Calculated properties

Crystal	System	Method	Remark	Result
Si(001)-(2×1):H surface with SB steps of the rebonded type, bare only at the reaction site	reaction GeH4(g) → GeH3* + H* (dissociative adsorption; GeH3 goes to the Ge atom and H to the Si atom) at two neighbouring rebonded atoms at a step's foot (bare Si and bare Ge), 4.73 nm² surface cell	transition-state theory on HSE06-D3(BJ)//r²SCAN+rVV10	r2SCAN+rVV10 missed its lab check on barriers	log10 of the rate constant of crossing the barrier in s⁻¹ (from the adsorbed state, 1000 °C) 11.5
α-cristobalite SiO2(101) with 4.9 single silanols per nm²	reaction O-SiH(NMe2)2* + N2O → O-Si(NMe2)2(OH)* + N2 (oxidant's insertion; following O-H* + SiH(NMe2)3 → O-SiH(NMe2)2* + HNMe2; the grafted Si is bonded to one O of the surface), 1.63 nm² cell	transition-state theory on ωB97M-V//r²SCAN+rVV10 with a CCSD(T) cluster correction	not checked against measurements	log10 of the rate constant of crossing the barrier in s⁻¹ (from the adsorbed state, 300 °C) -6.7; log10 of the rate constant of crossing the barrier in s⁻¹ (from the adsorbed state, 400 °C) -3.8
adsorbate-free AlN(10-10)	reaction Ga (adatom) + Al (top layer) → Ga (top layer) + Al (adatom) (an adatom's exchange into the top layer), 1.23 nm² surface cell	transition-state theory on HSE06-D3(BJ)//r²SCAN+rVV10	not checked against measurements	log10 of the rate constant of crossing the barrier in s⁻¹ (1100 °C) 3.2; log10 of the rate constant of crossing the barrier in s⁻¹ (1350 °C) 4.7; log10 of the rate constant of crossing the barrier in s⁻¹ (1600 °C) 5.7
otherwise hydrogen-covered silicon (001)-(2×1) surface	reaction AsH3(g) → AsH2* + H* (dissociative adsorption) at the two atoms of one dimer (bare Si and bare Si), 2.36 nm² surface cell	transition-state theory on HSE06-D3(BJ)//r²SCAN+rVV10 with a CCSD(T) cluster correction	r2SCAN+rVV10 missed its lab check on barriers	log10 of the rate constant of crossing the barrier in s⁻¹ (from the adsorbed state, 800 °C) 9.9; log10 of the rate constant of crossing the barrier in s⁻¹ (from the adsorbed state, 1000 °C) 10.4